First-principles data

formula  functional  mean Bader charge per Ag atom [e]  mean Bader charge per Mg atom [e]
fcc-Ag0.833Mg0.167 random alloy  DFT (r2SCAN)  -0.31  1.54